Calculated properties

amorphous InGaZnO4, O atom (bonded to 1 In, 1 Ga and 1 Zn; 4.00 Å from the defect) at an O vacancy (charge 0; the missing O was bonded to 2 In, 1 Ga and 1 Zn; nearest metals In at 1.8 Å, Zn at 1.9 Å, Ga at 2.2 Å, In at 2.7 Å and Zn at 3.2 Å) / r2SCAN (remark: such values missed their lab check; a learned potential made the glass) / ¹⁷O C_Q 4.28 MHz / quadrupolar asymmetry parameter η_Q 0.76